Task: estimate the PET-OMAD-S (machine-learned potential) result for a sheet of In3GaTe2SeS.
Answer: energy of formation -0.38 eV per atom

Task: estimate the PET-OMAD-S (machine-learned potential) result for Ga4P3N [P3m1].
Answer: volume 17.8 Å³ per atom